First-principles data

| formula | symmetry | system | method | remark | result |
|---|---|---|---|---|---|
| SnPt2Se6 | P-31m | sheet, 1 layer | mBEEF | doubtful: it includes the strain energy of another functional's geometry | formation energy per atom -0.41 eV per atom |
| Ti3AgTe6(11-20) slab | R-3, rhombohedral | film thickness 9.8 Å | HSE12s | - | workfunction 5.00 eV |
| FeNi4Al | C2/m | (100) surface, 3.8 Å film | MACE-MPA-0 (machine-learned potential) | - | surface formation energy 2.35 J/m2 |
| YHfCoAs2 | P6_3mc, hexagonal | neutral vacant arsenic site (3-fold site), supercell size: 30 atoms | r²SCAN | - | mean outward relaxation of the nearest neighbours around the defect -0.060 Å; maximum atomic displacement in the host lattice 0.073 Å |